Computed values

formula; space group; functional; result
Rb2VO3; Cmcm; r²SCAN+U; "N_V (300 K) 2.8e+21 per cm³; energy separation to the next valence band of the same spin 0.00 eV; absolute VBM↑–VBM↓ separation 1.89 eV"
CaRuF6; C2/m; r²SCAN+rVV10; "N_V (300 K) 2.4e+21 per cm³; energy separation to the next valence band of the same spin 0.71 eV"
Ra3Fe3TaSi2O14; P321; r²SCAN+U; "N_V (300 K) 1.9e+20 per cm³; energy separation to the next valence band of the same spin 0.02 eV; absolute VBM↑–VBM↓ separation 0.15 eV"
Cs2KMoF6; Fm-3m; r²SCAN+U; "N_V (300 K) 3.6e+21 per cm³; energy separation to the next valence band of the same spin 0.00 eV"
AlNb4Te4Se4; F-43m; r²SCAN+rVV10; "N_V (300 K) 4e+20 per cm³; energy separation to the next valence band of the same spin 0.30 eV; absolute VBM↑–VBM↓ separation 0.18 eV"